PBEsol+D3(BJ) run on PoO2 [Fm-3m], Sb substituting for Po, 1 in 16 finished: net spin magnetization integrated over the cell = 0.999 μB, highest spin magnetic moment among all atomic sites = 0.247 μB
r2SCAN run on Ni3Au5 [Cmmm], Pd substituting for Ni (next to 8 Au and 4 Ni), 1 in 12 (remark: doubtful) finished: net spin magnetization integrated over the cell = 6.984 μB
WC run on delafossite YCuO₂ [R-3m], copper-site niobium, 25% Nb doping finished: net spin magnetization integrated over the cell = 2 μB
AM05 run on Ga3AlP2Sb2 [C2], neutral Ga-on-Sb antisite, 32-atom cell (remark: doubtful) finished: net spin magnetization integrated over the cell = 0.275 μB, highest spin magnetic moment among all atomic sites = 0.042 μB